Simulation summary

2H-tungsten(IV) selenide, H–Nb complex (Hᵢ–Nb_W), 2H polytype, at the measured lattice, charge 0, C2v symmetry, local vibrational mode: the 2nd highest of 4 by DFT (r2SCAN) -> vibrational frequency in the harmonic approximation 1358 1/cm, harmonic wavenumber with deuterium substituted for the hydrogen atom of the defect 962 1/cm
pristine W(110), band of the symmetric W-C stretch of C bonded to Mo, O and three W (mixed with the skeletal bend at C bonded to Mo, O and three W; the higher in wavenumber of 2 such; one mode per cell) at the reacting site after the step Mo(CO)6 → Mo(CO)5* + CO*, 1.1 nm² supercell by rev-vdW-DF2 (remark: such values missed their lab check in r2SCAN+rVV10; the product may have lower forms) -> vibrational frequency in the harmonic approximation 569 1/cm
germanium (Ge), Bi–Al complex (BiGe–AlGe), at the measured lattice, charge 0, C3v symmetry, local vibrational mode: the highest of 2, 2-fold degenerate by DFT (r2SCAN) -> vibrational frequency in the harmonic approximation 398 1/cm, harmonic wavenumber for a supercell of 64 lattice sites with single-k-point sampling 404 1/cm
adsorbate-free (1̄11) face of monoclinic-phase HfO₂, band of the symmetric C-H stretch of CH3 bonded to Si (the lower in wavenumber of 2 such; one mode per cell) at the reacting site after the step SiMe2(NMe2)2 → SiMe2(NMe2)* + NMe2*, 1.3 nm² supercell by rev-vdW-DF2 (remark: such values missed their lab check in r2SCAN+rVV10; the product may have lower forms) -> vibrational frequency in the harmonic approximation 2891 1/cm